Computed values

low-density a-InGaZnO4 (ρ = 5.53 g/cm³), O atom (bonded to 1 In and 2 Ga; 3.92 Å from the defect) at interstitial H (charge -1; as a hydroxyl; nearest metals Zn at 2.4 Å, Zn at 2.4 Å, Ga at 2.5 Å, In at 2.9 Å and Ga at 2.9 Å)
functional: r2SCAN meta-GGA
remark: such values missed their lab check; a learned potential made the glass; metals trap two of the electrons, and in HSE06 such forms are almost never as stable as charge +1; includes a lasting rearrangement of the glass
quadrupole coupling C_Q of ¹⁷O: 4.43 MHz
field-gradient asymmetry η: 0.38